DFT results

We ran r²SCAN on hexagonal Ba<sub>2</sub>CuZn<sub>2</sub>P<sub>3</sub> (No. 194) and found that its principal EFG component V<sub>zz</sub> at the Ba site is -8.95 ×10²¹ V/m², its (V<sub>xx</sub> − V<sub>yy</sub>)/V<sub>zz</sub> at the Ba site is 0.00, its size of the Ba NMR quadrupolar coupling C<sub>Q</sub> is 51.0 MHz, its highest ν<sub>NQR</sub>(Ba) is 25.5 MHz, its principal EFG component V<sub>zz</sub> at the Cu site is 13.1 ×10²¹ V/m² and its (V<sub>xx</sub> − V<sub>yy</sub>)/V<sub>zz</sub> at the Cu site is 0.00.
We ran r²SCAN on hexagonal Zr<sub>6</sub>Ga<sub>2</sub>Al (No. 189) and found that its principal EFG component V<sub>zz</sub> at the Ga site is 6.44 ×10²¹ V/m², its (V<sub>xx</sub> − V<sub>yy</sub>)/V<sub>zz</sub> at the Ga site is 0.04, its size of the Ga NMR quadrupolar coupling C<sub>Q</sub> is 26.6 MHz, its highest ν<sub>NQR</sub>(Ga) is 13.3 MHz, its principal EFG component V<sub>zz</sub> at the Al site is 0.06 ×10²¹ V/m² and its (V<sub>xx</sub> − V<sub>yy</sub>)/V<sub>zz</sub> at the Al site is 0.54.